Calculated properties

Crystal & Symmetry & Case & Method & Remark & Result \\
\hline
rhombohedral BaCaCuPt3 & #160 & - & optB88-vdW & - & volume per atom 20 Å^3/atom \\
triclinic HfPt2S10Ta2 & #2 & Cl_S center (next to 1 Hf and 2 Ta), 1 in 20 & MACE-MPA-0 (machine-learned potential) & doubtful: it includes the strain energy of another functional's geometry & energy of substitution -0.6 eV \\
orthorhombic Re3Ru & #44 & - & PBEsol & - & volume per atom 14 Å^3/atom \\
triclinic FMnS5 & #1 & - & rVV10 & doubtful: a label or description may not fit the structure that was computed & volume per atom 20 Å^3/atom \\
cubic InLi2Mg & #225 & (110) surface plane, 11.7 Å film & PBEsol & doubtful & density of states within about 0.2 eV of the Fermi energy 0.360 states/eV per atom \\
tetragonal Pd2PtYb & #123 & - & HSE06 & - & calculated electronic band gap 0.0 eV \\
trigonal Cl6CsLiTe & #149 & - & r2SCAN & - & ΔHf -1.4 eV atom⁻¹ \\
BaPdSn & P213 & (001) surface, 3.5 Å film & r2SCAN & doubtful & density of states within about 0.2 eV of the Fermi energy 0.787 states/eV per atom \\
L12 titanium trialuminide & - & Ni_Al center, 1 in 24 & r2SCAN & - & length of lattice vector a 3.937 Å; average of the 12 shortest interatomic distances from the doping site 2.730 Å; lattice volume change on a per-atom basis -1.426 % \\
Pd2CuSn & P4/mmm & neutral Sn-on-Pd antisite, 32-atom cell & r2SCAN & - & mean radial shift ⟨Δr⟩ of the defect's first neighbours (negative if inward) 0.041 Å; largest host-atom relaxation distance 0.198 Å \\
Sr3ScRhO6 & R-3c & Na substituting for Sr, 1 in 12 & PBEsol & - & energy of substitution 3.3 eV \\
hexagonal CaP4Ru6 & #187 & Se_P center (9-fold site), 1 in 12 & PBEsol & - & energy of substitution 2.1 eV \\